First-principles data

| crystal | space group | theory | result |
|---|---|---|---|
| AgHf<sub>2</sub>Ti | P4/mmm, No. 123 | DFT (PBEsol) | E<sub>f</sub> -0.1 eV/atom |
| CsKLiSb | R3m, No. 160 | N12-SX | computed band gap E<sub>g</sub> 0.6 eV |
| In<sub>2</sub>SbAs | P3m1, No. 156 | PET-OMat-S (machine-learned potential) | atomic volume 33 Å^3/atom |
| Nb<sub>2</sub>Mo<sub>3</sub> | C2/m, No. 12 | HSE06 hybrid DFT | atomic volume 16 Å^3/atom |